Computed values

At the B3LYP level, double perovskite lanthanum magnesium titanate shows an electronic permittivity of 4.45. At the vdW-DF-cx level, K2FeGe3Se8 (P21) shows a lattice constant a of 7.395 Å, a lattice constant b of 12.094 Å, a lattice constant c of 17.475 Å and a cell angle β of 95.82 degrees.